formula; symmetry; system; theory; result
Zn2Cd4PtPd; Pmm2, #25; neutral Vac_Cd defect (site 1 of 4), 32 atoms/cell; GGA-PBE; density of states within about 0.4 eV of the Fermi level 0.348 states/eV per atom
Ti2NbMoSi8; C222; -; GGA-PBE; "density of states within about 0.4 eV of the Fermi level 0.348 states/eV per atom; energy of mixing from TiMoSi4 and TiNbSi4 in the F222 structure 3.040 meV/atom"